Calculated properties

Crystal; Case; Theory; Remark; Shortest bond length Si-Ge [Å]; Longest bond length Si-Ge [Å]; Bond length Si-Hf (to the adsorbate) [Å]
H:Si0.5Ge0.5(100)-(2×1) with both atoms of every dimer singly H-terminated; "surface Si atom (bonded to 3 Ge, and to Hf of the adsorbate; level with the adsorbate-free surface's top heavy atom) beside the adsorbed product of the step Si-H* + HfCl4 → Si-HfCl3* + HCl, coverage 0.82 per nm²"; r2SCAN+rVV10; "one random arrangement of the alloy; the product may have lower forms"; 2.40; 2.47; 2.64